Simulation summary

Ir on Hf's site in monoclinic HfO2 (space group P21/c) (charge +2, spin 3/2, about C1 symmetry, nucleus: Hf with 7 O at 2.03 to 2.23 Å, 3.21 Å from the atom with the most spin) was studied in PBEsol on HSE06 geometries (remark: hardly checked against measurements for such a metal; the ground state is unsure; the isotropic part lacks core polarization), where its isotropic hyperfine coupling constant of ¹⁷⁷Hf equals 7.04 MHz and its ¹⁷⁷Hf dipolar HFC A_dip (A∥ = A_iso + 2A_dip) equals 1.03 MHz.
Within rev-vdW-DF2, an ordered monolayer of the amine C4H11N (R-NH2 → RNH2*, R = butyl) on pristine (111) facet of Ir (areal density 5.24 nm⁻², 1-molecule supercell) (remark: this kind of calculation missed its lab check; such changes were mostly too negative) is found to have a ΔΦ of -3.65 eV.
Lanthanum on the aluminum site complexed with zirconium on the aluminum site (La_Al–Zr_Al) in alpha-Al2O3 (charge -1, spin 1, about C1 symmetry, nucleus: Al with 6 O at 1.85 to 2.01 Å, 3.47 Å from the atom with the most spin) was studied in r2SCAN on HSE06 geometries (remark: the isotropic part lacks core polarization), where its ²⁷Al isotropic hyperfine coupling constant equals 8.36 MHz and its ²⁷Al anisotropic hyperfine constant b (A∥ = a + 2b) equals 0.63 MHz.
Within harmonic transition-state theory on rev-vdW-DF2, the reaction Ru(C2H5)Cp(CO)2* → Ru(cyclo[CCHCHCHCH])(C2H5)(CO)2* + H* on Ru(0001) precovered with 5.0 C2H5 per nm² (1.59 nm² cell) (remark: this method missed its lab check on clean surfaces' barriers; the layer rearranges into a higher form than its reference, and a lower one may exist; the search may have missed a lower arrangement of the layer; any barrier to entering the layer is left out; may be too fast, as any rise to the separated fragments isn't counted) is found to have a log10 of the reactive sticking coefficient at 300 °C, neglecting site blocking by the layer of -1.3.
Si-Ge bond breaking by HF2⁻(aq) in SiGe modeled as a SiH2(GeH3)-GeH3 cluster (6 additional explicit water molecules, 1 M etchant, associative mechanism) was studied in ωB97M-V/SMD//B3LYP-D4 (remark: this method missed its lab check; the change with temperature is unreliable; rough, as its top isn't a saddle; ωB97M-V's barriers for Ge and SiGe are far above those from measured etch rates), where its Gibbs free energy barrier at 80 °C (largest rise from the reactants or any preceding minimum) equals 95.0 kJ/mol and its log10 k (Eyring, per bond, k in s⁻¹, 80 °C, 1 M etchant) equals -1.2.
Within HSE06, Cd on Mg's site in MgZn3Se4 (space group P-43m) (an ordered alloy, with the pure elements as reservoirs) (remark: not checked against measurements) is found to have a ΔH_f (E_F = E_VBM + E_g/2) of 1.34 eV, a stable charge state q at midgap E_F of 0.00 e and a formation energy at the VBM for charge state 0 of 1.34 eV.
AlN in the P63mc structure containing 6.7×10²⁰ germanium impurities per cubic centimeter on 1.39% of the aluminum lattice positions (periodic charge-neutral doping, pristine r2SCAN lattice constants, SOC not included) was studied in TASK on r2SCAN geometries (remark: not checked against measurements), where its spin magnetic moment per dopant atom equals 1 μB, its Ge magnetic moment equals 0.32 μB and its mag. moment on the atoms bonded to Ge equals 0.44 μB.
Within rev-vdW-DF2, solid Gd(C5Me5)2(C6H8N) (C6H8N has SMILES Cc1ccc(C)[n-]1) (molecular solid in P21/c, primitive cell of 4 formula units, assumed to pack like the corresponding yttrium compound) (remark: this method missed its lab check on differences between like compounds; this functional's sublimation energies depend on the pseudopotentials) is found to have a vibrationless sublimation energy Δ_subE at 0 K of 151.4 kJ/mol, an approximate solid-to-gas enthalpy change at 298 K (static energy change − 2RT) of 146.5 kJ/mol, an intermolecular cohesive energy (molecules fixed in their crystal conformation) of 158.2 kJ/mol and a negative of the monomer deformation energy in the crystal (−E_def) of -6.8 kJ/mol.
The reaction Ga-O-H* + SiCl4 → Ga-O-SiCl3* + HCl (next cycle's ligand exchange; following O-H* + GaMe3 → O-GaMe2* + CH4 and then O-GaMe2* + H2O → O-GaMe(OH)* + CH4 and then O-GaMe(OH)* + H2O → O-Ga(OH)2* + CH4; the grafted Ga is bonded to one O and one OH of the surface) on α-cristobalite SiO2(101) surface with 4.9 single silanol groups/nm² (in-plane supercell area of 1.63 nm²) was studied in HSE06-D3(BJ)//r2SCAN+rVV10 (remark: not checked against measurements; the starting surface has a lower form), where its adsorption energy E_ads of the reactant (negative = exothermic) equals -0.58 eV, its energy of reaction ΔE_r (reactants and products both separated) equals -0.62 eV, its reaction energy ΔE at the best site sampled, with reactants and products at infinite separation equals -0.75 eV, its energy change on going from infinitely separated reactants to surface-bound products, before any desorb equals -1.01 eV and its desorption energy of the gas-phase product equals 0.39 eV.
The etch step F2(g) → 2 F (together on the site's own Si), with the surface's Ge-Si and Si-H parted, and Ge-H formed (the first reaction of F2 near the Si-Ge dimer bond of (*Ge)2(*GeH)SiH) on (100)-(2×1) Si0.5Ge0.5 with one H on each dimer atom (near the site: one Ge atom starts bonded to H at 1.54, Si at 2.40, Si at 2.41, Si at 2.44 Å, 1.22 nm² cell) was studied in rev-vdW-DF2//r2SCAN+rVV10 (remark: not checked against measurements; one random arrangement of the alloy; other bonds change too), where its energy of reaction, separated reactants to product equals -6.97 eV.
A Ga atom (bonded to 4 O; 3.28 Å from the defect) at interstitial H (charge -1; as a hydroxyl; nearest metals In at 2.7 Å, In at 2.9 Å, Ga at 3.1 Å, Ga at 3.2 Å and In at 3.2 Å) in amorphous In-Ga-Zn-O (In:Ga:Zn = 1:2:1) was studied in r2SCAN (remark: not checked against measurements; a learned potential made the glass; metals trap two of the electrons, and in HSE06 such forms are almost never as stable as charge +1; includes a lasting rearrangement of the glass; without the cell's charged background, about 0.2 eV higher per unit of positive charge; with the core hole its sign may differ), where its initial-state Ga 1s core-level binding energy shift relative to the Ga average in the defect-free film equals 0.14 eV and its Ga 1s binding energy shift in the initial-state approximation, relative to the same atom without the defect equals -0.14 eV.
Within HSE06 at r2SCAN's lattice, Al on Si's site next to interstitial Fe in diamond cubic Si (space group Fd-3m) (charge +1, Cs symmetry, atom: the defect's Al, with 4 Si and 1 Fe as neighbours) is found to have an ω_E (stiffest axis, all other atoms clamped, 64-site cell, 1 k-point) of 433 cm⁻¹.
An O atom (bonded to 1 H at 0.99 Å, 1 Si at 1.69 Å and 1 Zn at 2.05 Å; bonded to the added H; 0.2 Å into the amorphous InGaZnO4 from the interface) at an O vacancy with added H and F (charge +2; 0.3 Å into the amorphous InGaZnO4 from the interface) in a stack of SiO2 on InGaZnO4 (both amorphous) was studied in HSE06 (remark: one small model of the interface; includes a wider rearrangement of the stack), where its ground-state IAO charge of O equals -0.88 e.
The band of the antisymmetric Si-N stretch of NH bonded to two Si (one mode per cell) at the reacting site after the step N-H* + SiMe3(NMe2) → N-SiMe3* + HNMe2 on β-Si3N4(10-10) with 4.5 NH2 and 4.5 NH per nm² (1.3 nm² cell) was studied in rev-vdW-DF2 (remark: not checked against measurements; the product may have lower forms), where its infrared band strength per cell for out-of-plane polarisation equals 150 km/mol.
Within r2SCAN+rVV10, Pd(100) + 19.8 Cl/nm² (adsorbed on the bare surface) (surface area of 1.21 nm² per cell) (remark: a rebuilt layer, which a real surface needn't reach; from a provisional projection; its electronic state is in doubt; r2SCAN+rVV10's magnetism here may be an artefact) is found to have a mean ICOHP of the intact Pd–Pd back bonds before modification, for surface Pd bonded to 1 Cl of the added atoms of -0.87 eV and an avg. ICOHP (Pd–Pd back bonds, intact), after modification, surface Pd bound to 1 added Cl of -0.86 eV.
Within TASK, interstitial H near the interface of amorphous Y2O3 on amorphous SiO2 (5.6 Å into the amorphous Y2O3 from interface 2, bonded to 1 O + 1 Y at charge +1, bonded to 4 Y at charge -2) (remark: one site in one model; shallow levels aren't counted; its depth differs with its charge) is found to have a thermodynamically stable charge state with E_F at the valence band maximum of amorphous Y2O3 of 1 e and a q at E_F = E_CBM of amorphous Y2O3 of -2 e.
RuCl2(CO)3* dissociation into RuCl2(CO)2* and CO* on the Al/Ru-terminated RuAl(110) surface was studied in r2SCAN+rVV10//rev-vdW-DF2 (remark: the same calculation in rev-vdW-DF2 missed its lab check; the barrier may be too low, as DFT didn't follow the whole path; it probably has a faster way to split; the slab's lower magnetic state isn't used), where its activation energy from the adsorbed reactant equals 0.33 eV and its apparent activation barrier, referenced to the gas-phase reactant equals -5.22 eV.
Within PBEsol ΔSCF on r2SCAN+rVV10 geometries, a surface Co atom (bonded to 9 Co, and to O of the adsorbate; 0.1 Å above the adsorbate-free surface's top heavy atom; one of 4 alike) beside the adsorbed product of the step O2 → O* + O* (O2 dissociates at its O-O bond) on pristine cobalt (0001) substrate (θ = 1.19 nm⁻²) (remark: the product may have lower forms; about the mean of a spin-split line) is found to have a cobalt 2p3/2 core-electron binding energy shift (ΔCEBE) from the same level in the substrate of 0.03 eV.
Within r2SCAN+rVV10//rev-vdW-DF2, atomic N on Al(CH3)-precovered (6.6 nm⁻²) Al/Co-terminated CoAl(110) (in-plane cell area 0.91 nm²) (remark: the same calculation in rev-vdW-DF2 missed its lab check on clean surfaces; the slab's lower magnetic state isn't used) is found to have a ΔE_form (ref. NH3(g) and H2(g)) of 0.98 eV and an adsorption energy difference from the bare surface (positive if weaker) of 0.96 eV.
Within DD-r2SCAN, gallium on the hafnium site complexed with a vacancy on the oxygen sublattice (Ga_Hf–V_O) in ordered Hf0.5Zr0.5O2 (space group Pc) (O position, neighbour shell 2 Hf + 1 Zr averaging 2.11 Å, spin moment 1 μB at q = -2, 0 μB at q = -3) (remark: it has rearranged away from the named sites; the host also self-traps holes; such values missed their lab check) is found to have a vertical emission energy for radiative hole capture at charge state -3 of 4.76 eV.
TiO2 in the rutile structure ((101) epitaxy on SnO2, misfit fully accommodated elastically, film symmetry P1) was studied in DD-PBE0 on r2SCAN+rVV10 geometries (remark: not checked against measurements), where its calculated band gap equals 3.34 eV.
A magnesium interstitial defect (Mg_i) in c-BN (neutral point defects, number density 1·10²⁰ cm⁻³) was studied in PBEsol (partly with r2SCAN force constants) + T-matrix and Boltzmann transport (remark: the same calculation in r2SCAN missed its lab check; from a small supercell, whose images affect the defect strongly), where its κ_lat at 300 K with defect-induced IFC changes alone (defect mass set to zero) equals 282 W/(m·K).
Within a collision-limit estimate on CCSD(T)//PBE0-D3(BJ), the gas-phase reaction In(SiCl3)Cl2 → InCl2 + SiCl3 (remark: not checked against measurements) is found to have a log10 of an upper bound on the high-pressure rate constant in s⁻¹ at 400 °C of 0.0.
the AlH3I* → AlH3* + I* step on a η2-CuAl(001) slab with Al/Cu termination, Miller indices referred to axes b < c < a was studied in harmonic transition-state theory on optB88-vdW//rev-vdW-DF2 (remark: the same calculation in rev-vdW-DF2 missed its lab check on barriers), where its log₁₀ of the forward rate constant k_f (s⁻¹) at 200 °C equals 7.7, its log₁₀ of the forward rate constant k_f (s⁻¹) at 300 °C equals 8.5, its log₁₀ of the forward rate constant k_f (s⁻¹) at 400 °C equals 9.1 and its log10(k_rev/s⁻¹) at 300 °C, per site at unit coverages equals 7.4.